- orthorhombic strontium copper oxide (SrCuO₂) (space group Cmcm), biaxial ε∥ = -2%, (010) plane: PBEsol mean atomic volume 13.6 Å^3/atom
- tetragonal zirconium vanadium carbide (ZrV₅C₆) (space group P4/mmm): PBEsol mean atomic volume 9.5 Å^3/atom
- L12 Al₃Ti (space group Pm3̄m): HSE06 mean atomic volume 15.5 Å^3/atom
- tetragonal mercury tin lead phosphide (Hg₂SnPbP₄) (space group I4̄): r²SCAN mean atomic volume 26.2 Å^3/atom
- trigonal CdHg₂SeTe₂ (space group P3m1): PBE0 mean atomic volume 33.2 Å^3/atom
- orthorhombic BS (space group Fmm2): vdW-DF3-opt2 mean atomic volume 13.8 Å^3/atom
- monoclinic Na₂SSe₃SnZr (space group Pm): SevenNet-l3i5 (machine-learned potential) mean atomic volume 25.2 Å^3/atom
- monoclinic AsGa₃InSb₃ (space group Pm): PET-MAD-S 1.6 (machine-learned potential) mean atomic volume 28.8 Å^3/atom
- tetragonal Mg-Ni compound MgNi (space group P4/mmm): MS2 mean atomic volume 13.5 Å^3/atom
- tetragonal Pt-Li compound Pt₅Li (space group P4/mmm): HSE06 mean atomic volume 14.6 Å^3/atom
- monoclinic indium selenide (InSe) (space group C2/m): HSE06+D3 mean atomic volume 28.2 Å^3/atom
- monoclinic AlGaSeTe₂ (space group Cm): HISS mean atomic volume 29.5 Å^3/atom